Computed values

AlGa2N3(10-10) surface (space group P-3m1), 7.7 Å film | DFT (PBEsol) (remark: doubtful: it includes the strain energy of another functional's geometry) | surface formation energy 3.39 J m-2
sodium cuprate(III) (NaCuO2) (space group C2/m), (010) surface, 4.2 Å film | PET-MAD-S 1.6+D3(BJ) (machine-learned potential) | surface formation energy 2.41 J m-2
InGaAl2P4 (space group Cm), (010) surface, 4.0 Å film | DFT (PBE) | surface formation energy 0.59 J m-2
monoclinic AlGaO3(100) surface (space group C2/m), 15.7 Å film | revPBE (remark: doubtful: it includes the strain energy of another functional's geometry) | surface formation energy 0.68 J m-2
BeGePAs(11-20) surface (space group R3m), 7.5 Å film | PET-OMat-S (machine-learned potential) | surface formation energy 0.75 J m-2
AuIn2Sb2(001) surface (space group P2/c), 8.6 Å film | DFT (r2SCAN) (remark: doubtful: it includes the strain energy of another functional's geometry) | surface formation energy 0.27 J m-2
PbGeSSe(100) surface (space group Pmn21), 6.1 Å film | PET-OMAD-S (machine-learned potential) | surface formation energy 0.51 J m-2
L10 NiCu(110) surface (space group P4/mmm), 10.3 Å film | DFT-LDA | surface formation energy 2.53 J m-2